First-principles data

zinc-blende ZnS (space group F-43m) / DFT (PBEsol) / E − E(P63mc): -1.41 meV per atom
tetragonal Ni₄LuP₂ (space group #136), +1.5% biaxial strain in the (100) plane, other dimensions held / DFT (PBEsol) / density of states N(E) averaged over approximately E_F ± 0.4 eV: 0.698 states/eV per atom / E_strained − E_unstrained: 7.364 meV per atom / average in-plane normal stress (+ tensile, − compressive): 6.189 GPa
La2O2Te (space group I4/mmm), +2% biaxial strain in the (001) plane, other dimensions held / DFT (PBE) / calculated minimum direct energy gap: 2.189 eV
PtCu3 (space group Pm-3m) / DFT (PBE) / unit-cell parameter a: 3.723 angstrom / crystallographic density D_x: 12.41 g/cm^3 / avg. NN distance r_NN: 2.632 angstrom [experiment: a = 3.717 Å (cubic)]